Compound & Space group & System & Functional & γ_surf [J/m^2] \\
\hline
barite-type BaSeO4 & - & (210) surface plane, top layer O, then O and 2 O & r2SCAN & 0.38 \\
Pt8Al21 & #88 & (101) surface plane, top layer Al, then PtAl3, Pt, Al, PtAl and 4 Al & r2SCAN & 1.50 \\
CdC10N2H8I2 & #65 & (061) surface plane, top layer 2 H (out of CdC2N2H4), then 2 H, half a layer of C8I2, CdC2N2H2 (out of CdC2N2H4) and 2 H & r2SCAN+rVV10 & 0.16 \\
CsSb(PO4)2 & P-3 & (10-11) surface, ending in half a plane of Cs over O & r2SCAN & 0.54 \\